First-principles data

Within collision-limit rate theory on PBE0-D3(BJ)//ωB97X-D3(BJ), AlHF2(g) + AlH3(g) → 2 AlH2F(g) (remark: not checked against measurements; no saddle was found, and the real rate may be far lower; the pair may be trapped as a complex) is found to have a log10 of an upper limit on the rate constant (cm³ molecule⁻¹ s⁻¹) at 100 °C in the high-pressure limit of -9.4, a log10 of an upper limit on the rate constant (cm³ molecule⁻¹ s⁻¹) at 200 °C in the high-pressure limit of -9.4, a log10 of an upper limit on the rate constant (cm³ molecule⁻¹ s⁻¹) at 300 °C in the high-pressure limit of -9.4 and a log10 of an upper limit on the rate constant (cm³ molecule⁻¹ s⁻¹) at 400 °C in the high-pressure limit of -9.3.
Within r2SCAN, the point defect Fe_Ge in rutile germanium oxide (lowest-energy configuration for each charge state) (remark: not checked against measurements) is found to have a ΔV_rel (q = +1, EF = EV) of -0.5 Å³ and a ΔV_rel (q = +1, EF = EC) of 7.7 Å³.
Within ωB97M-V/SMD//B3LYP-D4, the first intermediate in the aqueous cleavage of the Ge-O bond of GeF3-OSi(OH)3 (a cluster model of a silicate of Ge) by acid hydrolysis with H3O⁺ (3 further explicit waters, etchant at 1 mol/L, associative path; at this point: adduct) is found to have a Wiberg bond order (WBO) of the germanium–oxygen bond to the leaving group of 0.73, an IAO charge on the central Ge atom of 1.93 e and an IAO charge q(O) of the leaving atom of -0.97 e.
Within r2SCAN, Ga2O3 (C2/m) (β-gallia-type structure, axes b < c < a, β = 104°, in uniaxial strain normal to (010), lateral lattice held) (remark: past the first instability in r2SCAN) is found to have a Ga-O bond length (most elongated bond of this type) under a tensile strain of 27% of 2.866 Å.
Within r2SCAN, ZrN (zirconium mononitride) (Fm-3m) (under uniaxial compression along [100], all other stress components relaxed) (remark: past the first instability in r2SCAN) is found to have a strain perpendicular to both the compression axis and [010] at 23.5% axial shortening of 9.8 %, a strain perpendicular to both the compression axis and [010] at 24% axial shortening of 10.8 %, a strain perpendicular to both the compression axis and [010] at 24.7% axial shortening of 12.0 % and a strain perpendicular to both the compression axis and [010] at 25% axial shortening of 13.6 %.
The V_Al–Br complex in AuAl2 (purple gold) (Fm-3m) was studied in r2SCAN+rVV10 on rescaled r2SCAN geometries (remark: not checked against measurements; the lowest interstitial has a host atom off its site, which may take a high barrier to reach; in the undisturbed crystal it would dissolve less, bind to vacancies much more strongly and perhaps move faster), where its log10 of the vacancy concentration per host atom required to trap 50% of the Br at 100 °C equals -35.2, its log10 of the vacancy concentration per host atom required to trap 50% of the Br at 400 °C equals -19.4 and its log10 of the vacancy concentration per host atom required to trap 50% of the Br at 800 °C equals -12.0.
An O atom (bonded to 1 In and 4 Zn; 3.35 Å from the defect) at an O vacancy holding one H (charge -1; as H on metal; the missing O was bonded to 4 Zn; nearest metals Zn at 1.7 Å, Zn at 1.7 Å, Zn at 1.9 Å, Zn at 2.3 Å and Zn at 3.2 Å) in amorphous InZnO_x (In/Zn = 1/2) was studied in r2SCAN (remark: such values missed their lab check; a learned potential made the glass; it may ionize in a larger cell; metals trap two of the electrons, and in HSE06 such forms are almost never as stable as charge +1; the sign means little, as η is near 1), where its ¹⁷O C_Q equals -2.07 MHz and its EFG tensor asymmetry equals 0.94.
The Cu_i-Ga_Al associate in alpha-aluminium oxide (R-3c) (charge +3, spin 1, about C1 symmetry, nucleus: Cu with 6 O at 1.90 to 1.92 Å and 1 Al at 2.28 Å, part of the defect and with the most spin) was studied in PBEsol on HSE06 geometries (remark: transition-metal guests' couplings missed their lab check; the orbital term is left out, and may be large), where its dipolar ⁶³Cu hyperfine coupling A_dip (A∥ = A_iso + 2A_dip) equals -8.05 MHz.
Within r2SCAN molecular dynamics, the recoil ejection of Cu from the surface of initially clean Cu(100) surface with Cl at a coverage of 7.9 × 10¹⁴ cm⁻² (0 K, 1.01 nm² cell, one trajectory: Cu kicked outward along the normal with 6.237 eV, 8 Cu-Cu and 2 Cu-Cl bonds to the surface, 1.66 Å below the topmost atom) is found to have a ΔE_pot(t = 13.53 fs) of 0.65 eV, a ΔE_pot(t = 24.96 fs) of 1.37 eV, a ΔE_pot(t = 40.33 fs) of 1.18 eV, a ΔE_pot(t = 53.88 fs) of 1.67 eV, a ΔE_pot(t = 70.95 fs) of 2.66 eV and a ΔE_pot(t = 89.69 fs) of 3.13 eV.
A Ga atom (neighbours O at 1.81, 1.82, 1.83 and 2.00 Å; nearest metal In at 2.96 Å; 2.51 Å from the defect) at interstitial H (charge +1; as a hydroxyl; nearest metals Zn at 2.3 Å, Ga at 2.5 Å, Ga at 2.6 Å, In at 2.6 Å and In at 2.9 Å) in amorphous phase of In-Ga-Zn-O with 2:1:3 cation stoichiometry was studied in r2SCAN (remark: such values missed their lab check; a learned potential made the glass), where its ⁷¹Ga C_Q equals 26.9 MHz and its EFG tensor asymmetry equals 0.27.
S_O near the interface of monolayer MoS2 capped with amorphous HfO2 (5.5 Å into the amorphous HfO2 from interface 2, at a site bonded to 3 Hf, Fermi level at the VBM of monolayer MoS2, against orthorhombic S8 and O2 molecules) was studied in r2SCAN+rVV10 (remark: one site in one model; not checked against measurements), where its formation energy (q = +3) equals 1.36 eV, its formation energy (q = +1) equals 3.75 eV and its formation energy (q = 0) equals 4.71 eV.
Within PBEsol ΔSCF on HSE06 geometries, a Si atom (bonded to 2 O at 1.64 to 1.66 Å, 1 C at 1.87 Å and 1 Si at 2.51 Å; 1.5 Å from the defect's centre; 0.4 Å into the amorphous SiO2 from the interface) at an O vacancy (charge 0; 0.3 Å into the amorphous SiO2 from the interface) in a stack of SiO2 on 4H-SiC(1-100) (remark: atoms' shifts narrowly missed their lab check; one small model of the interface; the frozen core made Si's shifts 12% too large in test molecules) is found to have a Si 2p binding energy shift with respect to the same atom without the defect of -0.69 eV, a contribution of initial-state effects to the silicon 2p XPS shift compared with the same atom without the defect of -0.07 eV and a final-state relaxation contribution to the Si 2p BE shift vs. the same atom with no defect of -0.62 eV.
atomic Cl on CsCl-type RuSi (110), Ru/Si termination, F precoverage 12.3 nm⁻² (A = 0.97 nm²) was studied in r2SCAN+rVV10//rev-vdW-DF2 (remark: the same calculation in rev-vdW-DF2 missed its lab check on clean surfaces; the surface itself rearranges; the layer rearranges into a lower form than its reference; the layer has a lower arrangement that the search missed; may include a further rebuilding of the surface), where its energy of adsorption (negative = exothermic) equals -2.91 eV.
The band of the rock of CH3 bonded to N (mixed with the N-C stretch of CH2 bonded to C and N; the higher in wavenumber of 2 such; 2 modes per cell) at the reacting site after the step Ge-H* + Hf(NEtMe)4 → Ge-Hf(NEtMe)3* + HNEtMe on H–Ge(100)(2×1) with one Ge–H bond per dimer atom (simulation cell of 1.3 nm²) was studied in PBEsol (remark: not checked against measurements; the product may have lower forms; rough, from few k-points), where its in-plane infrared intensity Ix + Iy per cell equals 180 km/mol.
Within LAK on r2SCAN geometries, an O atom (bonded to 1 Ga and 3 Zn; 2.74 Å from the defect) at interstitial H (charge -1; as H on metal; nearest metals Zn at 1.6 Å, Zn at 2.0 Å, Zn at 2.4 Å, Ga at 2.5 Å and Ga at 2.9 Å) in amorphous GaZnO_x (Ga/Zn = 1/2) (remark: such values missed their lab check; a learned potential made the glass; usually not the lowest form at this charge; includes a lasting rearrangement of the glass) is found to have a ¹⁷O C_Q of -2.41 MHz.
Within HSE06-D3(BJ)//r2SCAN+rVV10, the reaction Si-H* + SiH2(NHtBu)2 → Si-SiH2(NHtBu)* + tBuNH2 (ligand exchange on a hydrogen-ended surface) on Si(100)-(2×1), with one H on each dimer atom (1.18 nm² cell) (remark: not checked against measurements; a lower path may exist; crowded by its periodic images; the saddle may be that of another motion) is found to have an energy barrier relative to the adsorbed reactants of 1.18 eV, a saddle-point energy relative to the reactant asymptote of 0.47 eV, a reverse activation energy from an intermediate of 0.84 eV and an overall activation energy (maximum energy increase from any state to any later state, including desorption) of 1.18 eV.
Within r2SCAN+rVV10 on rescaled r2SCAN geometries, the point defect I_i in OsAl (Pm-3m) (I_Al plus the kicked-out Al atom, p_HI = p_H2 = 1 bar, competing compounds not considered) (remark: not checked against measurements; the lowest interstitial has a host atom off its site, which may take a high barrier to reach; the small cell strains the interstitial, raising its energy) is found to have a common logarithm of the equilibrium I-to-host atom ratio in solid solution at 100 °C of -144.1, a common logarithm of the equilibrium I-to-host atom ratio in solid solution at 400 °C of -82.1 and a common logarithm of the equilibrium I-to-host atom ratio in solid solution at 800 °C of -53.2.
the reaction Ru(Me-amd)2(CO)2* → Ru(Me-amd)2(CO)* + CO* on Ru(0001) precovered with 5.7 CO per nm² (1.59 nm² cell, Me-amd: N,N'-dimethylacetamidinate) was studied in r2SCAN+rVV10//rev-vdW-DF2 (remark: the same calculation in rev-vdW-DF2 missed its lab check on clean surfaces' barriers), where its forward activation barrier from the adsorbed reactant equals 0.40 eV and its transition-state energy relative to the gas-phase reactant equals -4.87 eV.
Within HSE06 on r2SCAN geometries, a Ga atom (bonded to 4 O; 2.98 Å from the defect) at an O vacancy (charge +2; the missing O was bonded to 3 Ga; nearest metals Ga at 1.6 Å, Ga at 2.3 Å, Ga at 3.0 Å, Ga at 3.2 Å and Ga at 3.3 Å) in amorphous phase of In-Ga-Zn-O with 1:4:1 cation stoichiometry (remark: such values missed their lab check; a learned potential made the glass; includes a lasting rearrangement of the glass) is found to have a ⁷¹Ga C_Q of 25.9 MHz.
the reaction SiH2I2* → SiH2I* + I* on Si-terminated PtSi(011) (axes b < a < c) precovered with 4.4 PF3 per nm² (A = 1.58 nm²) was studied in RPBE//rev-vdW-DF2 (remark: the layer has a lower arrangement that the search missed; the surface itself rearranges; the layer rearranges into a higher form than its reference, and a lower one may exist; the search may have missed a lower arrangement of the layer; the reactant is unbound in this method, so this means little), where its forward activation barrier from the adsorbed reactant equals 1.54 eV.
Within rev-vdW-DF2, ring fragment cyclo[C(CH3)(SiI3)CHCHCHCH] on Si-terminated ZrSi2(021), axes c < a < b is found to have a shortest C–Si bond length between adsorbate and surface of 1.99 Å, a maximum C-C bond length within the adsorbate of 1.57 Å, a C–Si bond length in the adsorbate of 1.92 Å and a r_max(Si–I), adsorbate-internal bonds of 2.53 Å.
Within r2SCAN, the 48 Ga atoms in amorphous GaZnO_x (Ga/Zn = 2/1) (non-defective cell, melt-quench realization 3) (remark: not checked against measurements; a learned potential made the glass) is found to have an initial-state Ga 1s core-level shift (CLS) from the mean binding energy of all Ga sites, averaged over the 37 with 4 O nearest neighbours of 0.04 eV and an initial-state Ga 1s core-level shift (CLS) from the mean binding energy of all Ga sites, averaged over the 11 with 5 O nearest neighbours of -0.13 eV.
The band of the symmetric C-H stretch of CH3 bonded to C (2 modes per cell) at the reacting site after the step Ru(dmbd)(CO)3 → Ru(dmbd)(CO)2* + CO* (dmbd = 2,3-dimethylbutadiene) on clean W(110) (simulation cell of 1.1 nm²) was studied in r2SCAN+rVV10 (remark: such values missed their lab check in r2SCAN+rVV10; the product may have lower forms), where its min. harmonic freq. in the band equals 2981 cm^-1 and its upper end of the band's harmonic frequency range equals 3003 cm^-1.
Within B3LYP-D4/C-PCM, the initial intermediate in aqueous-phase Si–N bond breaking by HF in the SiF3–N(CH3)SiH3 cluster model of SiCN (3 further explicit waters, etchant at 1 mol/L, associative path; at this point: adduct) is found to have a r(Si–N_leaving) of 1.743 Å.
Within r2SCAN, Si diffusion via vacancies in Ru2Al3 (I4/mmm) (substitutional on the Al site, paired with V_Al) (remark: this method missed its lab check) is found to have an extrinsic diffusion activation energy (fixed vacancy concentration) of 1.17 eV.
The V_P-Be_In associate in InP (indium(III) phosphide) (charge +2, atom: Be with 3 P at 2.14 Å, part of the defect) was studied in PBEsol ΔSCF on r2SCAN geometries (remark: such values missed their lab check, which had only other elements; one k-point can split like atoms by about 0.3 eV), where its ΔEB(Be 1s) relative to Be_In (q = -1) equals 0.94 eV.
Within HSE06 (relaxed in HSE06), interstitial H in amorphous In-Nb-O with an In/Nb atomic ratio of 5/1 (mean over sites, Fermi level at the conduction band minimum, against ½H2) (remark: a learned potential made the glass; not checked against measurements; single trapped electrons weren't searched, and may be lower in hybrids) is found to have a defect formation energy, q = +1 of -0.60 eV and a formation energy in charge state -1 (hydride configurations only for charge -1) of 0.94 eV.
CoFe (equiatomic iron-cobalt) (Pm-3m) (stretched along [100], otherwise unconstrained) was studied in PBEsol, where its d_min(Co–Co) at peak stress (neighbor pairs of the unstrained lattice) equals 2.68 Å, its longest Co–Co bond length at peak stress (bonds as defined in the unstrained crystal) equals 3.12 Å, its d_min(Fe–Fe) at peak stress (neighbor pairs of the unstrained lattice) equals 2.68 Å, its longest Fe–Fe bond length at peak stress (bonds as defined in the unstrained crystal) equals 3.12 Å, its smallest cobalt–iron separation at maximum stress between atoms that were neighbours at zero strain equals 2.45 Å and its maximum Co–Fe bond length at peak stress (bonds as defined in the unstrained crystal) equals 2.45 Å.
The point defect Fe_Zr in m-zirconium oxide (charge -2, spin 2, about C1 symmetry, nucleus: Zr with 7 O at 1.96 to 2.34 Å, 3.87 Å from the atom with the most spin) was studied in DD-PBE0 on HSE06 geometries (remark: hardly checked against measurements for such a metal; the isotropic part lacks core polarization), where its anisotropic component (A∥ − A_iso)/2 of the ⁹¹Zr hyperfine tensor equals -0.23 MHz.
the acid-assisted hydrolytic rupture of the Si–F bond in Si(SiH3)3–F (a cluster mimicking halogen-etched silicon) by the H3O⁺ ion in aqueous media (direct mechanism with no adduct intermediate, 6 additional explicit waters, etchant concentration 1 mol/L) was studied in PBE0-D3(BJ)/SMD//B3LYP-D4 (remark: this method missed its lab check; probably too high, as the hydronium must stay beside the bond), where its largest free energy barrier at 25 °C measured from the reactants or any preceding minimum equals 62.2 kJ/mol and its log10(k_Eyring/s⁻¹) per bond at 25 °C with 1 mol/L etchant equals 1.9.
SiI2CH3* dissociation to SiICH3* + I* on the Ti5Si3(0001) surface exposing both Si and Ti was studied in r2SCAN+rVV10//rev-vdW-DF2 (remark: the same calculation in rev-vdW-DF2 missed its lab check; run without spin, with rev-vdW-DF2's change with spin added; the program warned about an electronic state; no saddle was found on the path), where its peak energy of the proposed reaction pathway with respect to the adsorbed reactant equals 0.81 eV.
H3PO4-driven Si-O bond rupture in SiF-O at a corner of the triangular prism Si6O9, along the edge between its two triangles, with H on the other corners, in water (cluster model of SiO2) (3 additional explicit water molecules, 1 M etchant, associative mechanism) was studied in r2SCAN-D4/SMD//B3LYP-D4 (remark: this method missed its lab check; in ωB97M-V/SMD it lies below a neighboring minimum, so is no barrier from that side), where its ΔG(separated reactants → H-transfer TS3) at 25 °C equals 57.2 kJ/mol.